N vacancy near the interface of SiO₂ on Si₃N₄, 1.1 Å deep in a-SiO₂ from interface 1, bonded to 3 Si, for EF at the valence band edge of a-Si₃N₄ and N₂ molecules as the reservoir
functional: HISS
remark: one site in one model; the defect moves or rebonds away from this site; probably a metastable form; not converged with the cell's size; not checked against measurements
defect formation energy in charge state -1: 6.51 eV

low-density amorphous InGaZnO₄ (mass density 5.24 g/cm³) containing an H_i defect
functional: DD-PBE0
remark: a learned potential made the glass; leaves out levels buried in the valence band
site-to-site standard deviation of the filled Kohn-Sham H level, q = -1: 0.23 eV

non-polar orthorhombic (Pbcn) HfO2 with Pb on 6.25% of the cation sites and compensating vacancies on 3.12% of the O sites, stress-free, one quasi-random Hf30Pb2O62 cell
functional: r2SCAN+rVV10
effective coordination number (ECN) of Pb: 5.0
mean bond distance of Pb to its bonded neighbours: 2.390 Å
effective coordination number (ECN) of Hf: 5.7
mean bond distance of Hf to its bonded neighbours: 2.076 Å
effective coordination number (ECN) of O: 2.8
mean bond distance of O to its bonded neighbours: 2.081 Å

initially clean (101̄0) facet of wurtzite-phase ZnO with HF adsorbed to an areal density of 1.5 × 10¹⁴ cm⁻², cell area 1.34 nm²
functional: r2SCAN+rVV10
surface-modification-induced change in vacuum level relative to the electrostatic potential at the slab center: 0.58 eV

amorphous oxide with a metal composition of In:Ga:Zn = 3:1:1, O atom (bonded to 1 Ga and 2 Zn; 2.97 Å from the defect) at an O vacancy (charge +2; the missing O was bonded to 2 In and 1 Zn; nearest metals In at 2.6 Å, In at 2.6 Å, Zn at 2.9 Å, Ga at 3.1 Å and In at 3.5 Å)
functional: LAK on r2SCAN geometries
remark: such values missed their lab check; a learned potential made the glass; includes a lasting rearrangement of the glass; the sign means little, as η is near 1
oxygen-17 quadrupolar coupling C_Q: -4.12 MHz

GaN (P63mc) with Ge on 1.39% of the N sites (6.1×10²⁰ cm⁻³), periodic array of neutral dopants, at the undoped r2SCAN lattice, no spin-orbit coupling
functional: TASK on r2SCAN geometries
remark: not checked against measurements
calculated mean energy of the lowest minority-spin impurity band in the gap (above the valence band edge): 0.93 eV
calculated bottom of the lowest minority-spin impurity band in the gap (above the valence band edge): 0.89 eV
calculated top of the lowest minority-spin impurity band in the gap (above the valence band edge): 0.95 eV
degree of occupation of the lowest minority-spin impurity band in the forbidden gap: 100 %
share on Ge of the lowest minority-spin impurity band in the gap: 30 %
projected weight on the germanium dopant's neighbours of the lowest minority-spin impurity band in the band gap: 24 %

gas-phase DEA reaction RuHF₃ + e⁻ → RuHF₂ + F⁻
functional: B2GP-PLYP-D3(BJ)//ωB97X-D3(BJ)
remark: not checked against measurements; a ground state's spin is unsure
0 K thermochemical threshold energy: -0.24 eV

reaction AlH2(acac)* → AlH(acac)* + H* on Ru(0001), acac: acetylacetonate
functional: RPBE//rev-vdW-DF2
activation barrier relative to the adsorbed reactant: 0.08 eV
transition-state energy relative to the gas-phase reactant: -2.09 eV